Simulation summary

third intermediate in the aqueous cleavage of the Si-Sb bond of SiF3-SbH2 (a cluster model of antimony-doped silicon) by F⁻, 3 further explicit waters, etchant at 1 mol/L, associative path; at this point: with the bond broken and a new group on the center
functional: B3LYP-D4/C-PCM
silicon–antimony separation along the bond to the leaving group: 6.422 angstrom
new Si–O bond length: 1.704 angstrom
angle between the newly bound group and the leaving group at the reaction center: 4 deg

first transition state in the aqueous oxidation of the Si-Sb bond of SiH2(OH)-SbH2 (a cluster model of antimony-doped silicon) by H2O2 with HCl, 3 further explicit waters, etchant at 1 mol/L, its parts already together, multistep oxidation; at this point: Si-O forms and H transfer
functional: B3LYP-D4/C-PCM
silicon–antimony separation along the bond to the leaving group: 2.622 angstrom
absolute value of the imaginary frequency: 437 cm-1
silicon–oxygen separation along the forming bond: 1.923 angstrom
forming bond–leaving group bond angle: 86 deg